Simulation summary

Compound & Symmetry & Case & Theory & Remark & Result \\
\hline
beta-trisilicon tetranitride & - & boron substitutional on silicon adjacent to a carbon substitutional on nitrogen, charge -1, spin 1/2, on the N site with 3 Si at a mean 1.73 Å, about Cs symmetry, nucleus: N with 3 Si at 1.73 to 1.75 Å, 2.95 Å from the atom with the most spin, mean of 2 alike & HSE06 hybrid DFT & - & a$_{iso}$(¹⁴N) 3.05 MHz; dipolar hyperfine coupling T of ¹⁴N (A∥ = A$_{iso}$ + 2T) 0.74 MHz; ¹⁴N quadrupole coupling constant e²qQ/h -2.32 MHz; EFG asymmetry parameter η 0.07; spin density integrated over the atom's Voronoi cell 0.011 electrons; s-orbital spin population in the atom's PAW sphere 0.001 electrons \\
reaction MoH2(EtCp)2* → MoH2(cyclo[C(CH2CH2)CHCHCHCH])(EtCp)* + H* on Mo(110) & - & - & harmonic transition-state theory on optB88-vdW//rev-vdW-DF2 & the same calculation in rev-vdW-DF2 missed its lab check on barriers; it probably has a faster way to split & log10 k$_{fwd}$ (s⁻¹) at 200 °C 5.5; log10 k$_{fwd}$ (s⁻¹) at 300 °C 6.6; log10 k$_{fwd}$ (s⁻¹) at 400 °C 7.5; base-10 logarithm of the per-site reverse rate constant in s⁻¹ at 300 °C and unit coverages 2.4; log10 of the probability of reaction per surface impingement from the gas at 300 °C 0.0 \\
hydroxylated monoclinic HfO2(-111), with 2.3 terminal OH, 2.3 bridging OH and 2.3 H2O per nm² & - & reaction O-H* + SiMe3(NMe2) → O-SiMe3* + HNMe2 (first ligand exchange), 1.31 nm² cell & r²SCAN+rVV10 & - & energy of the slab's highest occupied state with respect to vacuum prior to reaction -6.56 eV; energy of the slab's lowest unoccupied state relative to the vacuum level before reaction -1.74 eV; change in outward dipole moment per cell from the initial surface to the transition state 0.54 e Å \\
elementary step CH$_3$Cl* → CH$_3$* + Cl* on the Si-terminated (210) surface of TiSi (cell with b < c < a) & - & - & rev-vdW-DF2 & - & d$_{TS}$(C-Cl), breaking bond 2.46 Å; transition-state imaginary-mode wavenumber with immobile slab atoms, sign dropped 333 cm^-1; q$_{ads}$(TS), net Bader charge -0.43 e; ZPE correction to the forward barrier -0.10 eV \\
InGaZnO$_4$ (amorphous) & - & O atom (bonded to 1 In, 1 Ga and 1 Zn; 3.22 Å from the defect) at an O vacancy (charge +2; the missing O was bonded to 1 In, 1 Ga and 1 Zn; nearest metals In at 2.2 Å, Ga at 2.4 Å, Zn at 2.7 Å, Zn at 2.8 Å and In at 3.2 Å) & r2SCAN meta-GGA & not checked against measurements; a learned potential made the glass; without the cell's charged background, about 0.2 eV higher per unit of positive charge; with the core hole its sign may differ & initial-state O 1s core-level shift (CLS) from the mean O binding energy in the defect-free film -0.19 eV; O 1s binding energy shift without final-state effects, relative to the same atom in the absence of the defect 0.05 eV \\
BaTiO$_3$ with the perovskite structure & - & fully optimized at 0 GPa, R3m space group & r²SCAN+rVV10 & not checked against measurements & effective co-ordination number of titanium 5.1; maximum atomic displacement of Ti relative to its ideal position 0.19 Å; maximum atomic displacement of O relative to its ideal position 0.03 Å \\
Ag (metallic silver) & Fm$\bar{3}$m, cubic & pair of substitutional Ga and In atoms on the Ag sublattice, 108-site supercell, pair separation 3.06 Å, lattice-site separation 2.90 Å, 4 common host neighbors & r2SCAN meta-GGA & - & minimum In-Ag distance 2.92 Å; In off-site displacement 0.02 Å \\
monoclinic gallium sesquioxide & - & carbon substitutional on oxygen adjacent to a hydrogen interstitial defect, charge state -1, at the O site coordinated by 3 Ga at 1.84–1.94 Å & r2SCAN meta-GGA & such values missed their lab check, which had only other elements & Ga 2p binding energy shift relative to defect-free bulk in the initial-state approximation (single atom 2.1 Å from the defect centre) -0.82 eV; initial-state Ga 2p core-level binding-energy shift relative to the perfect crystal, averaged over 2 atoms 2.2 Å from the defect center -0.76 eV; initial-state Ga 2p core-level binding-energy shift relative to the perfect crystal, averaged over 2 atoms 2.8 Å from the defect center -0.26 eV; Ga 2p binding energy shift relative to defect-free bulk in the initial-state approximation (single atom 3.1 Å from the defect centre) -0.22 eV \\